Calculated properties

* ordered Mo₀.₅W₀.₅O₃ (P4mm): r2SCAN meta-GGA (remark: doubtful: it includes the strain energy of another functional's geometry) energy of mixing from WO3 and MoO3 in the P4/nmm structure 1.372 meV/atom